CaK₈Se₉ (space group P1), small pair separation / HSE06 hybrid DFT (remark: doubtful: it includes the strain energy of another functional's geometry) / defect pairing energy (negative when pairing is favourable) 0.018 eV
IrPd₄Pt₅Si₅ (space group C2), intermediate pair / r2SCAN+SOC (remark: doubtful: it includes the strain energy of another functional's geometry) / defect pairing energy (negative when pairing is favourable) 0.117 eV
Al₄C₄SiV₇ (space group Aem2), far configuration / HSE06 hybrid DFT (remark: doubtful: it includes the strain energy of another functional's geometry) / defect pairing energy (negative when pairing is favourable) -0.035 eV
S₇Se₄Sn₂TeW₄ (space group P1), small pair separation / r2SCAN+SOC (remark: doubtful: it includes the strain energy of another functional's geometry) / defect pairing energy (negative when pairing is favourable) 0.418 eV
C₁₂Mg₇Re (space group C2/m), small pair separation / r2SCAN meta-GGA / defect pairing energy (negative when pairing is favourable) -0.594 eV
Cu5Si10Ge2P13 (space group Cm), far pair / r2SCAN-L (remark: doubtful: it includes the strain energy of another functional's geometry) / defect pairing energy (negative when pairing is favourable) -0.320 eV
Cd9SnSe8 (space group R3m), far pair / SOGGA (remark: doubtful: it includes the strain energy of another functional's geometry) / defect pairing energy (negative when pairing is favourable) -0.244 eV
Ta4Cr7Mo (space group C2221), middle pair / SevenNet-0 (machine-learned potential) / defect pairing energy (negative when pairing is favourable) -0.095 eV
Al₁₁As₄MgN₈ (space group P3m1), intermediate pair / PET-OMat-S (machine-learned potential) / defect pairing energy (negative when pairing is favourable) 0.432 eV
Al₇As₈Cd₂GeS₂ (space group Cm), far configuration / r2SCAN meta-GGA (remark: doubtful: the reference from which the result counts may be unsound) / defect pairing energy (negative when pairing is favourable) -0.016 eV
Mg₂₅Sn₂Te₂₇ (space group Imm2), intermediate pair / MACE-MPA-0+D3(BJ) (machine-learned potential) / defect pairing energy (negative when pairing is favourable) -0.070 eV
As₃Bi₂Ga₁₂In₆Sb₁₃ (space group P3), far configuration / PET-MAD-S 1.6 (machine-learned potential) / defect pairing energy (negative when pairing is favourable) -0.034 eV